We ran vdW-DF-cx on tetragonal TaRhAu (I4mm) and found that its density of states within about 0.2 eV of the Fermi energy is 0.580 states/eV per atom and its ⟨v_F⟩ is 3.657 10⁵ m/s.
We ran HSE on tetragonal Ce2Pt4ZnPb3 (P-4m2) and found that its density of states within about 0.2 eV of the Fermi energy is 0.420 states/eV per atom, its spin polarization near E_F is 2.62 % and its highest spin moment of any atom is 0.992 μB.
When monoclinic KOsOCl4 (C2/m) is calculated with DFT-LDA, the density of states within about 0.2 eV of the Fermi energy is 0.926 states/eV per atom and the highest spin moment of any atom is 0.001 μB.
We ran BLYP on tetragonal Cs2Lu2Bi2S (I4/mmm) (uniaxial strain ε = +2.4% along [100]) and found that its density of states within about 0.2 eV of the Fermi energy is 0.284 states/eV per atom.
We ran GGA-PBEsol on Ti3NbC2N2 (R3m) (-4.5% uniaxial strain along [11-20]) and found that its density of states within about 0.2 eV of the Fermi energy is 0.352 states/eV per atom, its energy relative to the unstrained structure is 30.91 meV/atom and its uniaxial stress σ (positive in tension) is -22.37 GPa.
We ran GGA-PBEsol on tetragonal PdNiInSn (P4mm) (uniaxial strain ε = -3.6% along [001]) and found that its density of states within about 0.2 eV of the Fermi energy is 0.370 states/eV per atom, its ⟨v_F⟩ is 6.719 10⁵ m/s, its energy relative to the unstrained structure is 11.79 meV/atom and its uniaxial stress σ (positive in tension) is -6.355 GPa.
When monoclinic La3Cu2Li4 (C2/m) is calculated with HSE12, the density of states within about 0.2 eV of the Fermi energy is 0.527 states/eV per atom.
We ran DFT-LDA on 1T-NbS2 (P-3m1) (at a pressure of 1 GPa) and found that its density of states within about 0.2 eV of the Fermi energy is 0.508 states/eV per atom and its ⟨v_F⟩ is 5.184 10⁵ m/s.
When hexagonal LaCo (P6_3/mmc) (ε_biax = +1% in the (0001) plane) is calculated with optB88-vdW, the density of states within about 0.2 eV of the Fermi energy is 0.701 states/eV per atom, the ⟨v_F⟩ is 3.600 10⁵ m/s, the spin polarization near E_F is 7.30 % and the highest spin moment of any atom is 0.607 μB.
When orthorhombic LaPtSnSi (Cmcm) (constrained to the LaPtGeSi lattice) is calculated with GGA-PBEsol, the density of states within about 0.2 eV of the Fermi energy is 0.357 states/eV per atom.
We ran HSE on hexagonal Ti2PtCuAl2 (P-6m2) (uniaxial strain ε = -0.8% along [1-100]) and found that its density of states within about 0.2 eV of the Fermi energy is 0.565 states/eV per atom, its energy relative to the unstrained structure is 0.677 meV/atom and its uniaxial stress σ (positive in tension) is -1.773 GPa.
We ran HSE on Cu6CAs2 (P-31m) (at 10 GPa) and found that its density of states within about 0.2 eV of the Fermi energy is 0.086 states/eV per atom.